First-principles data

PBEsol ΔSCF on r²SCAN+rVV10 geometries gives a Ta atom (in F4Ta; bonded to 4 F, and to 3 O of the surface) of reacted TaF5 (split into F4Ta (on Hf and O) and F (on Hf)) on clean (-111) face of HfO2 in the monoclinic phase (adsorbate coverage of 0.76 per nm²) (remark: its lab check passed, but had no case like this; its calibration, in a metal, may not carry over; other products may be lower; less sure for a transition metal in a compound) a core-level Ta 4f7/2 binding energy (from the vacuum level of the adsorbate-free surface, calibrated to one measured line) of 31.93 eV.
PBEsol ΔSCF on r²SCAN+rVV10 geometries gives a surface Ta atom (bonded to 5 N, and to Cl of the adsorbate; 0.7 Å below the adsorbate-free surface's top heavy atom; one of 2 alike) beside intact adsorbed MoOCl4 on bare cubic TaN(100), distorted (coverage 0.65 per nm²) (remark: its lab check passed, but had no case like this; the thin slab distorts; the surface is metastable, as it has a lower form; partly dissociated, with a bond stretched by over 18%; the slab is probably too thin, so it may be 0.4 eV off; its calibration, in a metal, may not carry over; at best metastable, as a reacted form is lower) a core-level Ta 4f7/2 binding energy (from the Fermi level, calibrated to one measured line) of 23.90 eV.
HSE06 ΔSCF on r²SCAN+rVV10 geometries predicts that a surface Ta atom (bonded to 6 O; 3.8 Å below the adsorbate-free surface's top heavy atom) beside intact adsorbed pyridine on amorphous Ta2O5 surface at a coverage of 4.7 OH per nm² (adsorbate coverage of 0.79 per nm²) (remark: its lab check passed, but had no case like this; one small patch, and a learned potential made the glass; the surface is metastable, as it has a lower form; its calibration, in a metal, may not carry over; less sure for a transition metal in a compound) has a core-level Ta 4f7/2 binding energy (from the vacuum level of the adsorbate-free surface, calibrated to one measured line) of 31.14 eV.
r²SCAN ΔSCF on r²SCAN+rVV10 geometries gives a Ta atom (in C6H19N3OTa; bonded to 3 N and O, and to 2 O of the surface) of the adsorbed product of the step O-Ta(NMe2)4* + H2O → O-Ta(NMe2)3(OH)* + HNMe2 (earlier: Ta(NMe2)5 binds at O-H and loses NMe2 as HNMe2) on hydroxylated h-La2O3(0001) with 10.0 OH nm⁻² (adsorbate coverage of 0.83 per nm²) (remark: its lab check passed, but had no case like this; one of several forms of this termination; the surface is metastable, as it has a lower form; its calibration, in a metal, may not carry over; the product may have lower forms; a little less sure, as it converged slowly; less sure for a transition metal in a compound) a core-level Ta 4f7/2 binding energy (from the vacuum level of the adsorbate-free surface, calibrated to one measured line) of 28.50 eV.
PBEsol ΔSCF on r²SCAN+rVV10 geometries gives a surface Ta atom (bonded to 10 Ta, and to 3 O of the adsorbate; 0.3 Å above the adsorbate-free surface's top heavy atom) beside reacted RuO4 (split into ORu (on Ta) and 3 × O (on Ta)) on clean Ta(110) surface (adsorbate coverage of 0.81 per nm²) (remark: its lab check passed, but had no case like this; other products may be lower) a core-level Ta 4f7/2 binding energy (from the Fermi level, calibrated to one measured line) of 23.23 eV and a core-level Ta 4f7/2 binding-energy shift (relative to the substrate's own line) of 1.66 eV.
r²SCAN ΔSCF on r²SCAN+rVV10 geometries gives a Ta atom (bonded to 5 Cl, and to N of the surface) of intact adsorbed TaCl5 on (2×1)-reconstructed Si(100) surface with one Si–NH2 and one Si–H per dimer, all Si–NH2 on the same side of the row (adsorbate coverage of 0.85 per nm²) (remark: its lab check passed, but had no case like this; its calibration, in a metal, may not carry over; less sure, as electrons probably drifted into a level that the hole pulls down; less sure for a transition metal in a compound) a core-level Ta 4f7/2 binding energy (from the vacuum level of the adsorbate-free surface, calibrated to one measured line) of 30.60 eV.